Compound, Symmetry, Case, Functional, Remark, Result, measured
rocksalt PbTe, "Fm-3m, cubic", "(001) surface plane, 16.1 Å thin film", hybrid DFT (HSE06), -, calculated smallest direct gap 1.178 eV, "bulk PbTe (rocksalt, Fm-3m): smallest direct gap = 0.32 eV (300 K, direct)"
Ge5SiN8, I-4, "neutral H interstitial, 28-atom cell, from the pure elements", DFT (LDA), -, formation energy 1.71 eV, -
CrCo3Si4, "R3, rhombohedral", "neutral Si monovacancy (next to 6 Co, 1 Cr and 6 Si), supercell size: 32 atoms, reference: pure elements", DFT (r2SCAN), doubtful: it includes the strain energy of another functional's geometry, formation energy 1.97 eV, -
In2AlGaN4, P3m1, -, B3PW91, -, calculated band gap 2.04 eV, -
damiaoite (PtIn2), -, -, DFT-PBEsol, -, density of states within about 0.4 eV of the Fermi level 0.415 states/eV per atom, -
ZrSnSe4, "C2/m, monoclinic", "nanosheet, 1L nanosheet", DFT (LDA), -, density of states within about 0.2 eV of the Fermi level 0.218 states/eV per atom, -
CoB, "Pnma, orthorhombic", "(001) surface plane, 3.9 Å thin film", DFT-PBE, doubtful, density of states at the Fermi level 0.911 states/eV per atom, -
FePt2Ni, Pmmm, -, optB88-vdW, doubtful: it includes the strain energy of another functional's geometry, formation energy -0.17 eV per atom, -